Simulation summary

BaCu2F8 (space group P-1, triclinic) | r2SCAN | Cu local moment 1.19 μB
Rh3In2Se2 (space group R-3m) | r2SCAN | G 50.6 GPa | Young's modulus E 131 GPa | Poisson's ratio ν 0.29 | ρ_calc 8.80 g/cc | bulk modulus 106 GPa | universal elastic anisotropy index 0.50
Sn2P2Se6 (space group P21/c) | r2SCAN+rVV10 | energy offset between the first and second valence bands 0.00 eV
CoNi6Rh (space group P4/mmm, tetragonal) | r2SCAN | enthalpy of formation 0.01 eV/atom
KGeH2F8 (space group P-1, triclinic) | r2SCAN | shortest H–F bond length 0.95 Å | shortest Ge–F bond length 1.76 Å | shortest K–F bond length 2.75 Å
SrRhBN (space group P4/nmm) | r2SCAN | Sr-site Vzz 2.56 ×10²¹ V/m² | quadrupole asymmetry parameter for strontium 0.00 | absolute value of eQV_zz/h at the strontium nucleus 18.9 MHz | maximum strontium nuclear quadrupole resonance (NQR) frequency 3.15 MHz | B-site Vzz -2.25 ×10²¹ V/m² | quadrupole asymmetry parameter for boron 0.00
RbEuGeS4 (space group P21, monoclinic) | r2SCAN+rVV10 | Eu 5d PDOS at EF (states/eV/Eu atom) 0.038 | Eu 4f PDOS at EF (states/eV/Eu atom) 1.20 | Ge 4s PDOS at EF (states/eV/Ge atom) 0.002 | Ge 4p PDOS at EF (states/eV/Ge atom) 0.005 | S 3p PDOS at EF (states/eV/S atom) 0.20
C10H4F2I2N2 (space group C2/c, monoclinic) | r2SCAN+rVV10 | average atomic basin volume of carbon from Bader analysis 9.8 Å³ | average atomic basin volume of hydrogen from Bader analysis 7.0 Å³ | average atomic basin volume of nitrogen from Bader analysis 15.8 Å³ | average atomic basin volume of iodine from Bader analysis 45.0 Å³ | average atomic basin volume of fluorine from Bader analysis 15.0 Å³
Mg8AuGa2 (space group C2/m, monoclinic) | r2SCAN | D(EF) with spin-orbit interaction 0.32 per eV per atom
SrMg5Sn2 (space group Immm) | r2SCAN | interband part of Im ε(ω) at a photon energy of 3 eV 17 | interband part of Im ε(ω) at a photon energy of 5 eV 2.9
Ba4SrInGa5 (space group P-6m2, hexagonal) | r2SCAN | interband part of Im ε(ω) at a photon energy of 3 eV 13 | interband part of Im ε(ω) at a photon energy of 5 eV 4.7
CTA (CsTiO(AsO4)) | r2SCAN | average atomic basin volume of cesium from Bader analysis 33.5 Å³ | average atomic basin volume of titanium from Bader analysis 7.1 Å³ | average atomic basin volume of arsenic from Bader analysis 7.7 Å³ | average atomic basin volume of oxygen from Bader analysis 15.2 Å³
Ba3Bi2O8 (space group R-3m) | r2SCAN | number of 5p electrons per barium atom in filled states 5.9 | normalized first moment of the occupied Ba 5p projected density of states about the VBM -10.25 eV | number of 6s electrons per bismuth atom in filled states 0.9 | normalized first moment of the occupied Bi 6s projected density of states about the VBM -7.61 eV | number of 6p electrons per bismuth atom in filled states 1.2 | normalized first moment of the occupied Bi 6p projected density of states about the VBM -2.81 eV
Ca2AgSn2 (space group C2/m) | r2SCAN | CIE L* 77 | CIELAB red-green coordinate a* 1 | CIE b* 1 | metric chroma C*ab 2
Co3OF5 (space group P-1, triclinic) | r2SCAN+U | stiffness coefficient c44 43.4 GPa | stiffness coefficient c55 52.5 GPa | stiffness coefficient c66 72.2 GPa | stiffness coefficient c14 8.1 GPa | stiffness coefficient c15 -21.8 GPa | stiffness coefficient c16 -1.6 GPa
Ra4AsBr4 (space group C2/m, monoclinic) | r2SCAN+rVV10 | density of electronic states at εF 0.42 per eV per atom
LiUF5 (space group I41/a, tetragonal) | r2SCAN+U | average atomic basin volume of lithium from Bader analysis 2.9 Å³ | average atomic basin volume of uranium from Bader analysis 15.2 Å³ | average atomic basin volume of fluorine from Bader analysis 13.6 Å³
BaAu2Ga3 (space group C2/m, monoclinic) | r2SCAN | real dielectric function ε1(633 nm) -9.3 | imaginary part of the dielectric function at 633 nm 16
Y3In2Te6 (space group C2/m, monoclinic) | r2SCAN+rVV10 | interband part of Im ε(ω) at a photon energy of 0.5 eV 3.2 | interband part of Im ε(ω) at a photon energy of 0.75 eV 2.4 | interband part of Im ε(ω) at a photon energy of 1 eV 2.0 | interband part of Im ε(ω) at a photon energy of 1.25 eV 3.2 | interband part of Im ε(ω) at a photon energy of 1.5 eV 2.4 | interband part of Im ε(ω) at a photon energy of 2 eV 3.3
Sc2Fe2C3 (space group C2/m, monoclinic) | r2SCAN | compression modulus 149 GPa
Mn3GaN (space group Pm-3m) | r2SCAN + SOC | MAE per unit volume -0.57 MJ/m³ | magneto-crystalline anisotropy energy E_MCA -0.075 meV per magnetic atom | spin-only magnetisation 0.65 T
Na2S4O6·2H2O (space group C2) | r2SCAN | electron m* (∥ c) 0.49 m_e
Pd13Ge2 (space group P-1, triclinic) | r2SCAN | stiffness coefficient c24 -10.9 GPa | stiffness coefficient c25 7.0 GPa | stiffness coefficient c26 10.3 GPa | stiffness coefficient c34 -6.0 GPa | stiffness coefficient c35 -24.5 GPa | stiffness coefficient c36 9.7 GPa
ZrNi2B2 (space group Cmc21, orthorhombic) | r2SCAN | average atomic basin volume of zirconium from Bader analysis 11.9 Å³ | average atomic basin volume of nickel from Bader analysis 11.0 Å³ | average atomic basin volume of boron from Bader analysis 9.1 Å³